Calculated properties

Calculations on an intermediate of the gas-phase reaction SiCl(CH3)3 + Si(CH3)(OSiH3)3 → Si(CH3)4 + SiCl(OSiH3)3 (singlet, whose only reacting bonds are the old Si-C and the new Si-C; second reactant: a molecular model of a methyl; surface modeled: a low-k organosilicate) with ωB97M-V//ωB97X-D3(BJ) (remark: not checked against measurements) yield an enthalpy at 298 K relative to the separated reactants of 190.4 kJ/mol. With HSE06, we obtain for a titanium–oxygen divacancy in anatase (titanium dioxide) (global-minimum configuration found for each charge state) (remark: it may have changed its form; not checked against measurements) a change in formation energy at a hydrostatic volume change of -1.5% (charge -2, Fermi level at the valence band top) of 66 meV and a change in formation energy at -2% biaxial strain in the (001) plane (charge -2, Fermi level at the valence band top) of 268 meV. Calculations on a Zn atom (neighbours O at 1.85, 1.90 and 1.93 Å; nearest metal Ga at 3.18 Å; 2.32 Å from the defect) at an O vacancy (charge +2; the missing O was bonded to 1 In and 2 Zn; nearest metals In at 2.1 Å, Zn at 2.3 Å, Zn at 3.0 Å, Ga at 3.3 Å and Zn at 3.4 Å) in amorphous 1:3:6 indium-gallium-zinc oxide with LAK ΔSCF on r2SCAN geometries (remark: not checked against measurements; a learned potential made the glass; without the cell's charged background, about 0.2 eV higher per unit of positive charge) yield a core-level Zn 2p binding-energy shift (relative to its element's mean in the defect-free film) of 0.67 eV. With transition-state theory on rev-vdW-DF2//r2SCAN+rVV10 (no better than guessing on published processes), we obtain for the initial uptake of (2,4-dimethylpentadienyl)(ethylcyclopentadienyl)ruthenium after the inhibitor 3-hexyne (100 Pa; a full layer wherever it stays) on bare TiN(100) surface versus an amorphous SiO2 surface with 4.1 OH per nm² (10 Pa precursor partial pressure) (remark: this method missed its lab check on sticking probabilities; first steps on ideal surfaces, not a film's selectivity; one patch of a glass that a learned potential made; the limits are for a further step that takes 1 s or no time; the slab has a lower form; this approach missed its lab check on selectivity; uptake on SiO2 is rough; uptake on TiN(100) is rough) a lower limit of log10 of the uptake rate on TiN(100) over that on SiO2 (150 °C) of -10.3, a lower limit of log10 of the uptake rate on TiN(100) over that on SiO2 (250 °C) of -2.9, a upper limit of log10 of the uptake rate on TiN(100) over that on SiO2 (150 °C) of 2.4 and a upper limit of log10 of the uptake rate on TiN(100) over that on SiO2 (250 °C) of 1.2. Calculations on a Cl atom (bonded to 3 Cu of the surface; one of 2 alike) of reacted Cl2 (split into 2 × Cl (on Cu)) on clean Cu(111) (surface coverage 1.14 nm⁻²) with PBEsol ΔSCF on r2SCAN+rVV10 geometries (remark: other products may be lower) yield a core-level Cl 2p3/2 binding energy (from the Fermi level, calibrated to one measured line) of 198.37 eV. Calculations on a Zn atom (bonded to 4 O; 3.85 Å from the defect) at interstitial H (charge -1; as H on metal; nearest metals Zn at 1.7 Å, Zn at 1.9 Å, In at 2.2 Å, Zn at 2.7 Å and Ga at 3.5 Å) in amorphous 1:1:2 indium-gallium-zinc oxide with r2SCAN (remark: not checked against measurements; a learned potential made the glass; usually not the lowest form at this charge; without the cell's charged background, about 0.2 eV higher per unit of positive charge; with the core hole its sign may differ) yield an initial-state Zn 1s binding-energy shift (relative to its element's mean in the defect-free film) of -0.15 eV and an initial-state Zn 1s binding-energy shift (relative to the same atom without the defect) of -0.05 eV. With HSE06, we obtain for N at an interstitial site next to H at an interstitial site in 4H-silicon carbide [P63mc] (global-minimum configuration found for each charge state) (remark: not checked against measurements) a lowest principal value of the elastic dipole (positive if it expands the crystal) (charge 0) of 9.3 eV, a middle principal value of the elastic dipole (positive if it expands the crystal) (charge 0) of 10.4 eV and a highest principal value of the elastic dipole (positive if it expands the crystal) (charge 0) of 34.6 eV. Calculations on an ordered monolayer of the carboxylic acid C5H10O2 (R-COOH → RCOO* + ½ H2, R = butyl) on bare Ta(110) (4.35 molecules per nm², 1 per cell) with optB88-vdW on rev-vdW-DF2 geometries (remark: this kind of calculation missed its lab check; such changes were mostly too negative; noisy by about 0.05 eV; a carboxylate has bent over, and binds through its carbon too) yield a change in work function on coating of -1.54 eV. With PBEsol, we obtain for B2 GaRh (after r2SCAN structural relaxation) a ballistic conductance per area (across the (001) plane) of 0.583 ×10¹⁵ S/m², a ballistic conductance per area (across the (110) plane) of 0.511 ×10¹⁵ S/m² and a ballistic conductance per area (across the (111) plane) of 0.526 ×10¹⁵ S/m². With r2SCAN+rVV10 with PBEsol's Born charges and ε∞, we obtain for Ruddlesden-Popper Sr2HfO4 ((001) film at -2% biaxial strain, space group Pbca, the ideal Ruddlesden-Popper cell's axes a ≤ b, single domain at 0 K and fixed strain) (remark: not checked against measurements) a lowest principal static permittivity of 13.8, a middle principal static permittivity of 22.9 and a highest principal static permittivity of 34.4. With r2SCAN+rVV10, we obtain for Pca2₁ Hf0.5Zr0.5O2 with 3.12% Ce on the cation sites (0 GPa, Zr16Hf15CeO64 quasirandom supercell, single configuration, single domain, 1-axis on the long axis, 3-axis on the polarization vector as defined from cubic fluorite) (remark: not checked against measurements) an elastic constant C11 of 387 GPa, an elastic constant C22 of 399 GPa, an elastic constant C33 of 385 GPa, an elastic constant C23 of 131 GPa, an elastic constant C13 of 116 GPa and an elastic constant C12 of 152 GPa. Calculations on HCl adsorbed on OH-terminated amorphous Ta2O5 (4.7 OH nm⁻²) (0.79 intact molecules per nm²) with HSE06-D3//r2SCAN+rVV10 (remark: not checked against measurements; one small patch, and a learned potential made the glass; the surface is metastable, as it has a lower form; at best metastable, as a reacted form is lower in r2SCAN+rVV10) yield an adsorption energy (negative if bound) of -0.53 eV. With r2SCAN+rVV10, we obtain for Ta(NtBu)(NEt2)3 adsorbed on W(110), with half a layer of O in threefold hollows (2×1) (0.59 intact molecules per nm²) (remark: not checked against measurements) an adsorption energy (negative if bound) of -1.80 eV. Calculations on the reaction Cu(CH3)* + H* → Cu* + CH4* on Al-terminated θ-CuAl2(001) with rev-vdW-DF2 (remark: the saddle is only one stage's, and another may be higher; DFT didn't follow the whole path) yield a Cu-C distance in the transition state (breaking bond) of 2.07 Å, a C-H distance in the transition state (forming bond) of 1.65 Å, a magnitude of the transition state's imaginary frequency (rigid slab) of 1096 cm-1, a net Bader charge on the adsorbate in the transition state of -0.88 e and a zero-point correction to the forward barrier of 0.00 eV. With RPBE on rescaled rev-vdW-DF2 geometries, we obtain for the Si-terminated tetragonal MoSi2(112) surface with one Si atom at 4.4 Å depth replaced by Ga (remark: the same calculation in rev-vdW-DF2 missed its lab check on pure metals) a substitution energy (Ga taken from gaseous GaH3 minus 3/2 H2, Si returned to solid Si) of -0.48 eV. With rev-vdW-DF2//r2SCAN+rVV10, we obtain for the reaction N-H* + Ru(EtCp)(dmpd) → N-Ru(EtCp)* + Hdmpd (Ru(EtCp)(dmpd) = (2,4-dimethylpentadienyl)(ethylcyclopentadienyl)ruthenium) at a full inhibitor layer of acetylacetone (enol) (bound by Hacac + NH2* → C5H7O2* + NH3; 3.4 per nm²), less one molecule per cell, on non-crystalline Si3N4 with 4.3 surface NH2 and 4.3 surface NH per square nanometer (1.16 nm² supercell) (remark: not checked against measurements; its edge-sharing tetrahedra may be unusually reactive; one patch of a glass that a learned potential made; the slab has a lower form) a reaction energy (from the separated reactants to the adsorbed products) of 2.07 eV.